| Compound | Space group | Theory | Remark | Magnetic moment [μB/atom] |
|---|---|---|---|---|
| TbNi4Si (terbium nickel silicide) | Cmmm | DFT-r2SCAN | 4f moments left out | 0.00 |
| CrTeSe4 | P2/m | vdW-DF-cx | - | 0.36 |
| KGe3Te4 | Cmmm | r²SCAN+rVV10 | - | 0.00 |
| NdP3O9 | C2221 | DFT-HSE06 | 4f moments left out | 0.00 |
| Rb16K7InRh8Cl48 | P-3m1 | DFT-r2SCAN | - | 0.00 |
| K2MoO4 (potassium molybdenum oxide) | C2/m | DFT-r2SCAN | - | 0.00 |
| ScGe (scandium germanide) | Cmcm | DFT-PBEsol | - | 0.00 |
| farringtonite-type MgCo2(PO4)2 | - | DFT-r2SCAN | - | 0.00 |
| MgRu2Sb (magnesium ruthenium antimonide) | Fm-3m | r²SCAN+rVV10 | - | 0.00 |
| ordered Sc4.5Al1.5N | P4/mmm | DFT-r2SCAN | the magnetic order is undecided | 0.00 |
| Tl2ZnSiTe4 | I-42m | r²SCAN+rVV10 | - | 0.00 |
| Tb10In3Sb3 (terbium indium antimonide) | P-62m | r²SCAN+rVV10 | 4f moments left out; the magnetic order is undecided | 0.06 |
| Sr6Nb7O21 (strontium niobium oxide) | R-3 | DFT-r2SCAN | - | 0.00 |
| ScV2Al20 intermetallic | Fd-3m | DFT-r2SCAN | - | 0.00 |
| Hf4GaN2 | P63/mmc | DFT-r2SCAN | - | 0.00 |
| chalcopyrite MgGeAs2 | - | HSE06+D3 | - | 0.00 |
| ordered MgSe0.5S0.5 | I-42d | DFT-r2SCAN | - | 0.00 |
| In3Se4 (indium selenide) | R-3m | DFT-r2SCAN | - | 0.00 |
| ZnSbI | Cmcm | rev-vdW-DF2 | - | 0.00 |
| Ag3AuCd intermetallic | Cm | DFT-r2SCAN | - | 0.00 |
| V2Mo2C3 (vanadium molybdenum carbide) | C2/m | DFT-PBEsol | - | 0.00 |
| KZnAs (potassium zinc arsenide) | P63/mmc | DFT-r2SCAN | - | 0.00 |
| TbAgAs2 | Pnma | r²SCAN+rVV10 | 4f moments left out | 0.00 |
| Hf2AlN MAX phase | P63/mmc | DFT-HSE06 | - | 0.00 |